With PBEsol, we obtain for the band of the rock of CH2 bonded to C and N (mixed with the rock of CH3 bonded to C; 3 modes per cell) at the reacting site after the step Si-H* + Hf(NEtMe)4 → Si-Hf(NEtMe)3* + HNEtMe on Si(111):H with one H on every atop site (slab model with a cell area of 1.2 nm²) (remark: the product may have lower forms) an intensity-weighted average harmonic wavenumber of 760 cm-1.